DFT results

Within r2SCAN meta-GGA, intermetallic Sc2NiIr (#123) is found to have an interband ε2 (3 eV) of 8.9 and an interband ε2 (5 eV) of 13.
Within r2SCAN meta-GGA, nickel zinc germanide (NiZnGe) (#129) is found to have an interband ε2 (3 eV) of 12 and an interband ε2 (5 eV) of 8.8.